Computed values

CaGdPTe (R3m) was studied in DFT (PBEsol), where its formation energy equals -1.6 eV/atom. Within DFT (PBEsol), Co4Ir (C2/m) is found to have a formation energy of 0.1 eV/atom. Ca3In2O6 (I4/mmm) was studied in MACE-MPA-0 (machine-learned potential), where its formation energy equals -2.3 eV/atom. Within DFT (PBEsol), Ga2MgPd5 (I4/mmm) is found to have a formation energy of -0.6 eV/atom.